GGA-PBEsol predicts that randomly placed Hf atoms on Rh sites in Rh in Fm-3m (2.9 per 100 lattice sites) has a minimum Hf–Hf nearest-neighbor distance of 2.94 Å, a closest Hf···Rh contact of 2.60 Å and a minimum Rh–Rh nearest-neighbor distance of 2.59 Å.